DFT results

| formula | space group | system | method | remark | formation energy [eV] |
|---|---|---|---|---|---|
| Sc₂ZrNiCu₂Al₃ | Amm2, orthorhombic | point defect Sc_Cu[0], 36-atom supercell, elemental reference states | DFT-HSE06 | doubtful: it includes the strain energy of another functional's geometry | 2.62 |
| PtPdS4 | P21/c | neutral Pt-on-Pd antisite, 24-atom cell, from the pure elements | LAK | doubtful: it includes the strain energy of another functional's geometry | -0.26 |
| InGa₃P₂As₂ | P-4m2, tetragonal | point defect Ga_In[0], 32-atom supercell, elemental reference states | DFT-HSE06 | doubtful: it includes the strain energy of another functional's geometry | -0.38 |
| SnGe₁₄Si | R3m, rhombohedral | point defect V_Ge[0] (site 9 of 14), 48-atom supercell, elemental reference states | DFT-r2SCAN | doubtful | 2.55 |
| TaNbP₂ | C2, monoclinic | point defect V_Ta[0] (site 2 of 2), 36-atom supercell, elemental reference states | DFT-r2SCAN | doubtful | 4.57 |
| LaSnSe | I4/mmm, tetragonal | point defect V_Sn[0], 30-atom supercell, elemental reference states | rev-vdW-DF2 | doubtful: it includes the strain energy of another functional's geometry | 0.91 |
| SnGeSb₄Te₈ | Pm, monoclinic | point defect V_Sb[0] (site 2 of 4), 28-atom supercell, elemental reference states | DFT-HSE06 | doubtful: it includes the strain energy of another functional's geometry | 0.58 |
| CeNiB₄ | I4/mmm, tetragonal | point defect V_B[0] (4-fold site), 24-atom supercell, elemental reference states | mBEEF | doubtful: it includes the strain energy of another functional's geometry | 2.84 |